DFT results

PBEsol ΔSCF on r2SCAN+rVV10 geometries predicts that a surface Ru atom (bonded to 3 H and 9 Ru, and to Al of the adsorbate; 0.1 Å above the adsorbate-free surface's top heavy atom) beside intact adsorbed AlMeCl2 on Ru(0001) slab with H adatoms in threefold fcc sites at full monolayer coverage (coverage 0.99 per nm²) (remark: its lab check passed, but had no case like this) has a Ru 3d5/2 BE (vs. EF, one-point calibration to experiment) of 279.73 eV and a ΔBE(Ru 3d5/2) vs. the substrate peak of -0.26 eV.